At the DFT (r2SCAN) level, Au8Cu2Sn in C2/m shows a main component V_zz of the EFG tensor at Cu of 0.47 ×10²¹ V/m², a Cu-site field-gradient asymmetry parameter of 0.60, a magnitude of e²qQ/h at the Cu site of 2.52 MHz, a highest pure quadrupole resonance frequency of copper of 1.33 MHz, a main component V_zz of the EFG tensor at Sn of -8.56 ×10²¹ V/m² and a Sn-site field-gradient asymmetry parameter of 0.10. According to hybrid DFT (HSE06), AgLi2NaS2 in Ibam has a computed smallest direct gap of 3.57 eV and a computed SOC-corrected band gap of 3.46 eV.